| compound | symmetry | functional | remark | energy of mixing from MgIn2SiN4 and ZnIn2SiN4 in the I-42m structure [meV/atom] |
|---|---|---|---|---|
| In4MgN8Si2Zn | Amm2, no. 38 | hybrid DFT (HSE06) | doubtful: it includes the strain energy of another functional's geometry | 0.335 |